Simulation summary

Compound; Space group; System; Functional; Remark; Result
heterostructure of monolayer MoSe2 on polar monolayer CuBiP2Se6; -; 2×2 on 1×1 cells, the polar layer strained to fit, the polar layer's dipole towards MoSe2, which lies on its side with the Cu; r2SCAN+rVV10; not checked against measurements; "valence band maximum relative to the vacuum above (at K in the supercell's folded zone) -5.582 eV; projected weight of the highest-energy valence band state on layer 1 from the bottom 0.00 %; projected weight of the highest-energy valence band state on layer 2 from the bottom 100 %; CBM at Γ of the folded supercell Brillouin zone, referenced to the top vacuum level -4.041 eV; layer 1 contribution to the CBM (layers counted from the bottom) 96 %; layer 2 contribution to the CBM (layers counted from the bottom) 4 %"
amorphous InGaZnO4 (a-InGaZnO4); -; "Ga atom (neighbours O at 1.89, 1.90, 1.98 and 2.08 Å; H at 1.69 Å; nearest metal Ga at 3.09 Å; 1.69 Å from the defect) at an O vacancy holding two H (charge +2; as one H on metal and a hydroxyl; the missing O was bonded to 1 In and 2 Ga; nearest metals Ga at 1.9 Å, Ga at 2.1 Å, In at 2.3 Å, Zn at 2.9 Å and Zn at 3.1 Å)"; DFT (r2SCAN); "such values missed their lab check; a learned potential made the glass; includes a lasting rearrangement of the glass"; "⁷¹Ga quadrupolar coupling constant C_Q 23.1 MHz; EFG asymmetry parameter η 0.55"
non-crystalline ZrSiO4; -; reaction Si-O + H2O → Si-OH + H-O of one molecule with one Si-O bond, mean over 3 typical bonds; PBE0-D3(BJ) on r2SCAN+rVV10 geometries; "barely checked against measurements; a learned potential made the glass; probably about 0.2 eV too low, to judge by coupled cluster on molecules; the search is unsure in glasses with a metal; at some sites the attacked bond doesn't fully break; at some sites a higher saddle may lie on the way; at some sites the H passes by way of another atom"; energy of the transition state with respect to the separated reactants (free molecule and glass) 1.22 eV
gaseous ZrMeCl3; -; name: trichloro(methyl)zirconium; binary-encounter-Bethe (BEB) theory on Hartree-Fock orbitals with an ωB97M-V threshold; "not checked against measurements; Hartree-Fock's electronic state may differ from DFT's"; "peak electron-impact TICS 15.5 Å²; incident electron energy at maximum ionization cross section 73 eV"
GaF3(01-12) at its sixfold site; -; reaction Ga* + F* + CH4(g) → Ga(CH3)* + HF(g) at a top Ga atom (originally bonded to 6 F), 2.01 nm² cell; ωB97M-V//r2SCAN+rVV10; "not checked against measurements; a state may be metastable"; reaction energy of ligand uptake 0.78 eV
(101)-oriented α-cristobalite SiO2 with 4.9 single surface silanol groups per square nanometer; -; "etch step (*O)3HfF + HF(g) + H2O(g) → (*O)2HfF2···*OH + H2O(g) (HF adding across the Hf-O back bond, with H2O as the proton's relay; Hf in place of the reacting Si atom), 1.63 nm² cell"; r2SCAN+rVV10; -; "computed HOMO–LUMO gap of the thin slab before the step, including surface states 6.64 eV; computed electronic band gap of the thin slab model at the end of the step, including surface states, with any evolved gas removed 6.46 eV"
Al3YN4; Cm, monoclinic; yttrium-site nickel, an ordered alloy; DFT (r2SCAN); -; "number of unpaired electrons per defect of charge +4 1; number of unpaired electrons per defect of charge +3 0.0; number of unpaired electrons per defect of charge +2 1; number of unpaired electrons per defect of charge +1 2; number of unpaired electrons per defect of charge 0 3; number of unpaired electrons per defect of charge -1 2"
Cl:Si(001)-2×1; -; band of the Ge-Cl stretch of Cl bonded to Ge (one mode per cell) at the reacting site before the step SiCl2(g) + Cl* → SiCl3* (at a surface Ge atom next to Ge), 2.4 nm² cell; rev-vdW-DF2; -; average length of the stretching bonds 2.179 Å
amorphous In-Zn mixed oxide with a molar In-to-Zn ratio of 1:5; -; Zn atom (bonded to 4 O at 1.87 to 2.01 Å), defect-free, quenched sample 1; HSE06 on r2SCAN geometries; "such values missed their lab check; a learned potential made the glass"; QCC C_Q for Zn-67 -20.3 MHz
single Ag atom on free-standing monolayer 1H-TaS2 with a single Ta vacancy; -; -; r2SCAN+rVV10 on rev-vdW-DF2 geometries; "this method missed its lab check; noisy, as this method makes the sheet falsely magnetic"; "E_bind at the most favourable binding site, free-atom reference, positive when bound 4.11 eV; energy at the top of the pass-through barrier, relative to the atom far from the sheet -3.12 eV; energy relative to an adatom on the pristine sheet at its deepest site -2.04 eV; energy difference between the penetration transition state and an adatom on the pristine sheet, positive if the transition state is higher -1.05 eV"
the reaction MoO2(CH3)Br* → MoO2Br* + CH3* on Mo(111); -; -; harmonic transition-state theory on RPBE//rev-vdW-DF2; -; "base-10 logarithm of the forward reaction rate constant in s⁻¹ at 200 °C 12.7; base-10 logarithm of the forward reaction rate constant in s⁻¹ at 300 °C 12.8; base-10 logarithm of the forward reaction rate constant in s⁻¹ at 400 °C 12.8; log10 of the reverse rate coefficient in s⁻¹ per surface site at 300 °C, for unit coverages of the reacting species 8.9"
clean (0001) facet of α-phase Al2O3; -; ordered monolayer of the thiol C6H5F9S (R-SH → RS* + H*, R = 1H,1H,2H,2H-perfluorohexyl, H* on a surface anion), 2.04 molecules per nm², 2 per cell; rev-vdW-DF2; -; "gauche defect count of the molecular tails 2 per cell; average number of bonds formed with the substrate 2 per molecule; mean bond length between adsorbate F and surface Al 1.98 Å; mean bond length between adsorbate S and surface Al 2.24 Å"
monoclinic hafnium oxide; -; interstitial ruthenium, net spin 1 μB at charge +3 and 2 μB at charge +2; hybrid DFT (HSE06); "a lower electronic state was found; the spin is unsure; the host also self-traps holes; such energies were too low in their lab check"; "Eem^vert (h⁺ capture, initial q = +2) 0.40 eV; E_abs for hole photoemission to the valence band from q = +3 (vertical) 4.04 eV"
(010) 180° domain wall in orthorhombic Pca21 Hf0.958Si0.042O2; -; with the tetragonal pattern kept and the polar layers in register, one random arrangement of 216 sites; r2SCAN+rVV10; -; "d_mean(Hf) inside a domain 2.142 Å; d_mean(Si) inside a domain 1.847 Å; avg. Hf bond length, DW region 2.175 Å"
β-Si3N4(0001) with 6.0 surface NH2 and 6.0 surface NH species per square nanometre; -; reaction N-H* + Hf(OMe)4 → N-Hf(OMe)3* + MeOH (first ligand exchange), 1.50 nm² cell; RPBE//r2SCAN+rVV10; r2SCAN+rVV10 missed its lab check on barriers; "activation barrier relative to the adsorbed state 1.05 eV; transition-state energy relative to the separated reactants 1.17 eV; reverse activation energy from the adsorbed products 0.49 eV; maximum uphill energy along the full pathway through desorption, from any state to any later one 1.17 eV"
w-AlN with a 180° domain wall on (11-20); -; the armchair inversion boundary, at +5% biaxial strain across the polar axis; LDA on r2SCAN+rVV10 geometries; not checked against measurements; "domain-wall energy 226.5 mJ/m²; energy barrier for domain-wall motion by one step, per unit area 151.7 mJ/m²"
gas-phase reaction H2O + Si(O)(OSiH3)2 → Si(OH)2(OSiH3)2; -; "second reactant: a molecular model of a silanone, which is an Si=O; surface modeled: silica"; collision theory for hard spheres 5 Å across; "not checked against measurements; no saddle was found, and the real rate may be far lower"; "upper limit to log₁₀ k at 100 °C (high-pressure limit, k in cm³ molecule⁻¹ s⁻¹) -9.3; upper limit to log₁₀ k at 200 °C (high-pressure limit, k in cm³ molecule⁻¹ s⁻¹) -9.2; upper limit to log₁₀ k at 300 °C (high-pressure limit, k in cm³ molecule⁻¹ s⁻¹) -9.2; upper limit to log₁₀ k at 400 °C (high-pressure limit, k in cm³ molecule⁻¹ s⁻¹) -9.1"
Zn(C2H5)(acac) adsorbed on the Ir(111) surface; -; acac: acetylacetonate; r2SCAN+rVV10//rev-vdW-DF2; the same calculation in rev-vdW-DF2 missed its lab check on binding energies; "ΔG of adsorption at 200 °C and a pressure of 10 Pa, harmonic adsorbate model -1.69 eV; ΔG of adsorption at 300 °C and a pressure of 10 Pa, harmonic adsorbate model -1.35 eV; ΔG of adsorption at 400 °C and a pressure of 10 Pa, harmonic adsorbate model -1.01 eV"
interstitial H near the interface of SiO2 on Si(111); -; 2.5 Å into the Si from interface 2, bonded to 2 Si at charge +1, bonded to 1 Si at charge -1; TASK; "one site in one model; a metastable level in HSE06; the same calculation in HSE06 missed its lab check"; "+1/0 trap level above the silicon valence band edge 0.61 eV; 0/-1 trap level above the silicon valence band edge 0.64 eV"
SiH4 adsorbed at the bare (100) facet of ZrN; -; coverage 0.73 per nm², intact; rev-vdW-DF2; the same calculation in r2SCAN+rVV10 missed its lab check; E_ads (negative for stable adsorption) -0.96 eV
a-In–Ga–Zn–O with cation ratio In:Ga:Zn = 2:2:1; -; "O atom (bonded to 2 Ga and 2 Zn; 2.52 Å from the defect) at interstitial H (charge -1; as H on metal; nearest metals Ga at 1.7 Å, Zn at 1.8 Å, Zn at 2.7 Å, Ga at 3.0 Å and Ga at 3.1 Å)"; DFT (r2SCAN); "not checked against measurements; a learned potential made the glass; usually not the lowest form at this charge; without the cell's charged background, about 0.2 eV higher per unit of positive charge; with the core hole its sign may differ"; "initial-state O 1s core-level shift (CLS) from the mean O binding energy in the defect-free film 0.88 eV; initial-state oxygen 1s core-electron binding energy minus that of the same atom without the defect -0.29 eV"
amorphous Ga-Zn mixed oxide with a molar Ga-to-Zn ratio of 5:1; -; "Ga atom (neighbours O at 1.86, 1.87 and 1.88 Å; H at 1.55 Å; nearest metal Ga at 2.81 Å; 1.55 Å from the defect) at an O vacancy holding one H (charge +1; as H on metal; the missing O was bonded to 3 Ga; nearest metals Ga at 2.0 Å, Ga at 2.4 Å, Ga at 2.5 Å, Ga at 3.1 Å and Zn at 3.5 Å)"; DFT (r2SCAN); "such values missed their lab check; a learned potential made the glass; the sign means little, as η is near 1"; "⁷¹Ga quadrupolar coupling constant C_Q -27.6 MHz; EFG asymmetry parameter η 0.93"
elementary step IrCl(CO)* → IrCl* + CO* on IrAl(110) with mixed Al/Ir termination; -; -; harmonic transition-state theory on optB88-vdW//rev-vdW-DF2; the same calculation in rev-vdW-DF2 missed its lab check on barriers; "base-10 logarithm of the forward reaction rate constant in s⁻¹ at 200 °C 2.0; base-10 logarithm of the forward reaction rate constant in s⁻¹ at 300 °C 3.8; base-10 logarithm of the forward reaction rate constant in s⁻¹ at 400 °C 5.2; log10 of the reverse rate coefficient in s⁻¹ per surface site at 300 °C, for unit coverages of the reacting species 3.3"
zincblende SiGe; -; silicon-site copper, an ordered alloy, in its lowest form at each charge; hybrid DFT (HSE06); "the spin is unsure; not checked against measurements"; "relaxation volume of the defect with charge -1, electron chemical potential at the VBM -1.8 Å3; relaxation volume (charge state -1, electron reservoir at the CBM) 1.0 Å3; min. slope of formation energy vs. (001) biaxial tensile strain across orientational variants of the defect, q = -1, EF = VBM -126 meV/%; biaxial strain coefficient of the defect formation energy ((001) plane, tensile positive), highest value over all orientations, charge state -1, Fermi energy at the valence-band edge 81 meV/%; lowest slope of formation energy vs. tensile strain among defect orientations, uniaxial stress along [110], charge -1, Fermi level at the valence band maximum -61 meV/%; max ∂E_form/∂ε for [110] uniaxial stress, tension positive, maximum taken over orientations, charge state q = -1, εF = VBM 39 meV/%"
rhodium silicide; P213, cubic; V_Rh–V_Si complex; DFT (r2SCAN); "this method missed its lab check on diffusion in compounds; a lower path may exist"; "migration barrier 1.32 eV; diffusion activation energy Q, E_f + Em, stoichiometric composition at 300 °C 3.42 eV; migration energy referenced to the lowest-energy metastable state on the migration path 1.29 eV"
the transition state of the gas-phase reaction Hf(CH3)2Cp2 + B(OH)(OSiH3)2 → Hf(OB(OSiH3)2)(CH3)Cp2 + CH4; -; "singlet path; second reactant: a molecular model of boron's hydroxyl; surface modeled: silica"; ωB97X-D3(BJ); -; "interatomic distance R(Hf-C) of the cleaving bond 2.51 Å; Hf–C Mayer BO (bond being broken) 0.71; interatomic distance R(H-O) of the cleaving bond 1.11 Å; H–O Mayer BO (bond being broken) 0.52; incipient Hf–O bond distance 2.37 Å; BO_Mayer(Hf–O) of the forming bond 0.29"
the reaction BH2N(C(CH3)(NCH(CH3)2))(CH(CH3)2)* → BHN(C(CH3)(NCH(CH3)2))(CH(CH3)2)* + H* on Cu(111); -; -; rev-vdW-DF2; this method missed its lab check; "energy barrier for the surface reaction from the adsorbed initial state 0.64 eV; apparent activation energy relative to the gas-phase reactant -0.42 eV"
adatom of O on free-standing monolayer WSe2 (2H) under 2% biaxial compression; -; -; hybrid DFT (HSE06); "the same atoms are lower as another defect; not checked against measurements"; neutral-state formation energy with gaseous O2 as the reference phase 0.71 eV
triniobium octachloride; P-3m1, trigonal; -; rev-vdW-DF2; open d shells are described poorly without a U; "minimum Cl-Cl distance 3.328 Å; closest Cl-Nb contact 2.435 Å; minimum Nb-Nb distance 2.807 Å"
Si–C bond cleavage in the SiC or SiCO cluster model SiF3-CH2SiH3 by OH⁻ in aqueous solution; -; 3 further explicit waters, etchant at 1 mol/L, associative path; ωB97M-V/SMD//B3LYP-D4; this method missed its lab check; "Gibbs energy of activation at 25 °C taken as the largest increase from the reactants or any preceding minimum 137.6 kJ mol⁻¹; log10 of the Eyring rate constant per bond (s⁻¹) at 25 °C and 1 M etchant -11.3; Eyring log(k2/M⁻¹ s⁻¹) per bond at 25 °C and infinite dilution -1.3"
an isolated pair of neutral Na and Fe atoms; -; lowest electronic state found, head-on collision, by centre-of-mass energy; scalar-relativistic CCSD(T); not checked against measurements; "r_min at 1000 eV 0.4152 Å; r_min at 3000 eV 0.2696 Å"
SiCl3CH3(ads) → CH3(ads) + SiCl3(ads) on TaSi2(10-12) with Si termination; -; -; rev-vdW-DF2; this method missed its lab check; "energy barrier for the surface reaction from the adsorbed initial state 1.60 eV; apparent activation energy relative to the gas-phase reactant 1.16 eV"